Computed values

| compound | symmetry | system | method | remark | result |
|---|---|---|---|---|---|
| densified form of amorphous SiO2 | - | one Kr atom, single-cell bottleneck in a ring containing 7 silicon and 7 oxygen atoms, center-to-nearest-atom distance 1.91 Å in the pristine glass, closest approach 2.63 Å between Kr and O, evaluated at the transition state | r²SCAN+rVV10 | the glass is a bond-switching model | largest harmonic wavenumber of the guest species with the host immobilized 220 cm-1; harmonic vibrational frequency of the guest's 2nd highest mode with the glass atoms frozen 170 cm-1 |
| ordered Hf0.5Zr0.5O2 | #7 | C dopant on an O site neighboring a vacant O site, ordered alloy, ground-state structure in each charge state | r2SCAN meta-GGA | not checked against measurements | relaxation volume in charge state -2 with the Fermi level at the valence band maximum 6.0 Å3; ΔV_rel (q = -2, EF = EC) 1.8 Å3; ∂E^f/∂ε_biax, (001) plane, tensile ε > 0, q = -2, EF = VBM -134 meV/%; rate of change of formation energy with axial tensile strain, stress applied along [100] only, charge -2, electron chemical potential at the valence band maximum 12 meV/% |
| Ir | #225 | self-supporting film (orientation (111), thickness 0.67 nm), 3 atomic planes, ordered array of 7.8 O adatoms per nm² on the upper surface, at 300 K, current flow in the [10-1] direction | PBEsol on rescaled r²SCAN geometries | not checked against measurements; functionals differ widely on its moments | width-normalised Sharvin conductance GSh/W 13.7 G₀/nm; ballistic conductance per unit cross-sectional area 1.60 ×10¹⁵ S/m²; specific ballistic conductance (G/A) divided by its bulk value 0.783; (σ/τ)/(σ/τ)_bulk at equal constant τ 0.471; ballistic conductance normalized to the clean-film value in the same crystallographic direction 0.750 |
| Mo substituting for Ti in amorphous TiB2 | - | site-averaged | PBEsol on r²SCAN geometries | not checked against measurements; a learned potential made the glass | substitutional formation energy referenced to bulk Mo and bulk Ti 0.96 eV |
| aqueous cleavage of the Si-O bond of Si(OH)3-OH by HF with HCl | - | microsolvated by 3 additional H2O, c(preassociated etchant) = 1 mol/L, associative path | ωB97M-V/SMD//B3LYP-D4 | this method missed its lab check | ΔG‡ component at 25 °C from the electronic energy in vacuum -59.1 kJ/mol; continuum solvation contribution to ΔG‡ at 25 °C 42.5 kJ/mol; ΔZPE‡ at 25 °C 18.1 kJ/mol; thermal contribution to the activation enthalpy (excluding zero-point energy) at 25 °C -2.6 kJ/mol; entropy correction (-TΔS) to the Gibbs activation energy at 25 °C 56.9 kJ/mol |
| substitutional Mo at the Al site of the Σ5 (310)[001] symmetric tilt grain boundary in CsCl-type RuAl | - | one Al atom replaced by solute per 0.84 nm² of GB, 2.6 Å from the boundary plane | r2SCAN meta-GGA | not checked against measurements | segregation energy E_seg (zero: solute substituting in bulk RuAl, negative: bound) 0.59 eV |
| aqueous [Mn(C2H3O2)(H2O)4]⁺ | - | octahedral, sextet, ligand bound by 2 carboxyl O; ligand, in any protonation state: acetate | B3LYP-D4/C-PCM with 12 explicit outer waters | a structure keeps a stray imaginary mode | average distance from manganese to the coordinated carboxyl oxygen 2.300 Å; average manganese–water bond length 2.201 Å; number of solute–outer water hydrogen bonds with the solute as donor 8; number of H-bonds accepted from outer-shell waters 6 |
| a-In–Ga–Zn–O with cation ratio In:Ga:Zn = 3:2:1 | - | O atom (neighbours Ga at 1.80 Å (which has 4 O), Zn at 1.95 Å (5 O), Ga at 2.10 Å (6 O); 2.88 Å from the defect) at interstitial H (charge -1; as H on metal; nearest metals In at 1.9 Å, In at 2.0 Å, Ga at 2.8 Å, Ga at 3.0 Å and In at 3.5 Å) | LAK ΔSCF on r²SCAN geometries | not checked against measurements; a learned potential made the glass; the structure isn't a minimum in HSE06; usually not the lowest form at this charge; without the cell's charged background, about 0.2 eV higher per unit of positive charge | XPS chemical shift ΔEb of the O 1s level relative to its mean in the defect-free film 0.04 eV |
| gas-phase dissociation Pt(CO)2(CNMe) → Pt(CO)(CNMe) + CO | - | CNMe: methyl isocyanide | ωB97M-V//ωB97X-D3(BJ) | not checked against measurements | bond dissociation energy D_0 0.79 eV |
| Ga-Zn-O in the amorphous phase (Ga:Zn at. ratio 5:1) | - | Ga atom (bonded to 5 O at 1.77 to 2.15 Å), quenched structure 1, no defects | HSE06 on r²SCAN geometries | such values missed their lab check; a learned potential made the glass | quadrupole interaction constant C_Q of the ⁷¹Ga nucleus 21.0 MHz |
| single added Ru atom in borophosphosilicate glass of composition B:P:Si = 3:2:14 | - | charge state q = -1, electron chemical potential at midgap, average over the cells' most stable sites | r2SCAN meta-GGA | not checked against measurements; the glass is a bond-switching model | solution energy relative to bulk Ru 5.12 eV; solution energy relative to a free ruthenium atom -1.15 eV |
| (Gd, Ta):ZrO2, antipolar orthorhombic Pbca, Gd/(all cations) = 3.12%, Ta/(all cations) = 3.12% | - | zero external stress, random alloy modelled by one Zr30GdTaO64 SQS | r²SCAN+rVV10 | - | average QTAIM atomic charge of Gd 2.21 e; average QTAIM atomic charge of Zr 2.69 e; average QTAIM atomic charge of Ta 3.04 e; average QTAIM atomic charge of O -1.34 e |
| the gas-phase dissociative ionization e⁻ + Cu(hfac) → Cu⁺ + hfac + 2 e⁻ | - | hfac: hexafluoroacetylacetonato | r²SCAN-D4//ωB97X-D3(BJ) | not checked against measurements | thermodynamic energy threshold E_thr at 0 K 12.09 eV |
| gaseous Ta(NH2)2 | - | name: diamidotantalum | PBE0-D3(BJ)//ωB97X-D3(BJ) | not checked against measurements; a ground state's spin is unsure | adiabatic ionization energy (AIE) 6.23 eV |
| a single Mo adatom on W(110) | - | - | r²SCAN+rVV10 | - | closest W separation at the diffusion saddle point (lowest-barrier hop) 2.38 Å; saddle-point height over the outermost atom of the clean surface, lowest-energy hopping path 1.89 Å; atoms-in-molecules (AIM) charge at the saddle point of the minimum-barrier hop -0.03 e; magnitude of the adatom's Hirshfeld magnetic moment (spin only) at the easiest hop's transition state 0.00 Bohr magnetons |
| self-trapped holes (a peroxide at charge +2) in amorphous In-Ga-Zn oxide (In:Ga:Zn = 10:1:1) | - | on atoms within a few Å of an O site at the top of the valence band, originally bonded to Zn at 1.87 Å, In at 2.05 Å, In at 2.32 Å | r2SCAN meta-GGA | a learned potential made the glass; not checked against measurements, and a related check on crystals missed; one site in one model | (2+/0) CTL below the CBM 0.99 eV; (2+/0) CTL above the VBM 0.04 eV |
| clean copper (111) surface | - | ordered monolayer of the carboxylic acid C11H5F17O2 (R-COOH → RCOO* + ½ H2, R = 1H,1H,2H,2H-perfluorodecyl), grafting density 3.04 molecules/nm², 1 per simulation cell | r²SCAN+rVV10 on rev-vdW-DF2 geometries | not checked against measurements | reaction energy per molecule relative to the uncoated surface and gas-phase molecules (negative = favorable) -1.56 eV; work function of the surface without the monolayer 4.94 eV |
| gaseous Ir(Me-amd)⁻ | - | doublet, rearranged, anion of: (N,N'-dimethylacetamidinato)iridium | r²SCAN-D4//ωB97X-D3(BJ) | - | Eel(quartet) − Eel(doublet) 0.08 eV |
| the aqueous cleavage of the Ge-H bond of Ge(GeH3)2(SiH3)-H (a cluster model of SiGe) by HF2⁻ | - | 3 further explicit waters, etchant at 1 mol/L, direct path with no adduct | ωB97M-V/SMD//B3LYP-D4 | this method missed its lab check; ωB97M-V's barriers for Ge and SiGe are far above those from measured etch rates | ΔG‡ at 25 °C (maximum rise in G from the reactants or any prior minimum) 134.3 kJ/mol; log10 of the Eyring rate constant per bond (s⁻¹) at 25 °C and 1 M etchant -10.7; dilute-limit log k at 25 °C (k = second-order Eyring rate constant per bond in M⁻¹ s⁻¹) -10.7 |
| atomic Ru adsorbed on Ru(0001) precovered with 5.9 P per nm² | - | 1.02 nm² cell | RPBE//rev-vdW-DF2 | the same calculation in rev-vdW-DF2 missed its lab check on clean surfaces; the surface itself rearranges | formation energy, Ru(s) reference 0.24 eV; ΔΔE_ads vs. clean surface (positive = weaker binding) -1.00 eV |
| isolated neutral V–Ir atom pair | - | pair energy minus the sum of the isolated-atom energies, lowest state found | scalar-relativistic PBE0 | not checked against measurements; lacks spin-orbit coupling, which matters here | pair interaction energy at an interatomic distance of 1.6 Å 0.734 eV; pair interaction energy at an interatomic distance of 1.8 Å -2.886 eV |
| the aqueous cleavage of the Si-C bond of Si(OSiH3)3-CH3 (a cluster model of a low-k organosilicate) by HF with H3O⁺ | - | 3 further explicit waters, etchant at 1 mol/L, its parts already together, associative path | LC-ωPBE-D3(BJ)/SMD//B3LYP-D4 | this method missed its lab check | ΔG‡ at 25 °C (maximum rise in G from the reactants or any prior minimum) 178.3 kJ/mol; log10 of the pseudo-first-order Eyring rate constant per bond in s⁻¹ at 25 °C and 1 mol/L preassociated etchant -18.5 |
| gas-phase reaction CoH(CO)4 → Co(CO)4 + H | - | - | r²SCAN-D4//PBE0-D3(BJ) | not checked against measurements | bond dissociation energy at 298 K (as an enthalpy) 265.3 kJ/mol |
| hydrogen interstitial defect in amorphous In-Ga-Zn oxide of metal composition In:Ga:Zn = 2:1:1 | - | q = -1, H attached to an O that binds Zn at 2.09 Å, In at 2.32 Å and In at 2.33 Å, with the second-nearest O 1.72 Å from H | r2SCAN meta-GGA | a learned potential made the glass; this method's wavenumbers just missed their lab check | harmonic vibrational frequency of the O-H stretch 3215 cm-1; O–H bond distance 0.990 Å; Bader atomic charge of H 0.60 e |
| amorphous InGaZnO4 with a low mass density of 4.75 g cm⁻³ | - | O atom (bonded to 1 Ga and 2 Zn; 3.89 Å from the defect) at interstitial H (charge -1; as a hydroxyl; nearest metals Ga at 2.4 Å, Ga at 2.5 Å, Zn at 2.5 Å, Zn at 3.2 Å and In at 3.4 Å) | r2SCAN meta-GGA | such values missed their lab check; a learned potential made the glass; metals trap two of the electrons, and in HSE06 such forms are almost never as stable as charge +1; includes a lasting rearrangement of the glass; the sign means little, as η is near 1 | nuclear quadrupole coupling constant C_Q of ¹⁷O 3.79 MHz; EFG tensor asymmetry 0.95 |
| monoclinic (P21/c) HfO2 with Gd on 6.25% of the cation sites and compensating vacancies on 1.56% of the O sites | - | clamped to the polar phase's (111) plane at +1% biaxial strain, in its own lowest orientation, one quasi-random Hf30Gd2O63 cell | r²SCAN+rVV10 | the monoclinic phase is strongly distorted | average QTAIM atomic charge of Gd 2.22 e; average QTAIM atomic charge of Hf 2.73 e; average QTAIM atomic charge of O -1.37 e |
| hydroxylated (0001) surface of wurtzite ZnO with 5.6 bridging OH groups per nm² | - | C atom (bonded to 2 O and C, and to O of the surface) of intact adsorbed acetic acid, adsorbate coverage of 0.92 per nm² | r²SCAN ΔSCF on r²SCAN+rVV10 geometries | the slab has an unscreened polarization field; the slab's own field lowers the top's lines by roughly 0.2 eV against the substrate's; at best metastable, as a reacted form is lower; a bond of the surface opens | C 1s binding energy (referenced to the vacuum level of the adsorbate-free surface, calibrated to one measured line) 291.98 eV |
| O vacancy decorated with 2 H near the interface of amorphous SiO2 on amorphous InGaZnO4 (model no. 2) | - | 3.2 angstroms inside the InGaZnO4 (amorphous) from interface 1 | HISS | one site in one model; a nearby site is lower; a lower state of another sort isn't counted; a lower structure may be missing; the passivant doesn't stay bonded at the defect; the defect moves or rebonds away from this site; an unsure charge correction; its depth differs with its charge; not checked against measurements | binding energy against dissociation into 2 free H atoms (positive = bound), at EF = EV of amorphous InGaZnO4 12.73 eV; binding energy of 2 H relative to free atoms (positive = bound), with the Fermi level at midgap of amorphous InGaZnO4 9.18 eV |
| single Ga atom on freestanding pristine monolayer GaSe | - | - | r²SCAN+rVV10 | not checked against measurements | Eb for penetration through the sheet, from the landing site 1.47 eV |
| Sn substituting for Si at the Σ11 (113)[1-10] symmetric tilt grain boundary in fluorite CoSi2 | - | one solute atom per 0.94 nm² | RPBE | not checked against measurements; the fracture surfaces are metastable | solute-induced change in the work of separation per solute atom in the Rice-Wang model, lowest-energy site on either fracture surface (negative = embrittling) -1.40 eV |
| isolated neutral Fe–W atom pair | - | lowest state identified, spin-unrestricted SCF | scalar-relativistic MP2 | unlike r2SCAN's | difference between the numbers of majority- and minority-spin electrons at 1.6 Å 0.00; difference between the numbers of majority- and minority-spin electrons at 1.8 Å 4 |
| CaPdPb | Pnma | r2SCAN structure, axes b < a < c | GGA-PBEsol | - | average Fermi velocity 5.43 ×10⁵ m/s |